PBE gives HgSe2 (Pa-3) (remark: without LO-TO splitting) a top zone-centre optical mode of 252 1/cm.